r²SCAN predicts that tetragonal Cu12MnZn3 in P4/mmm has a Cu–Cu nearest-neighbor distance of 2.56 Å, a shortest Cu–Zn distance of 2.56 Å and a shortest Mn–Cu distance of 2.58 Å.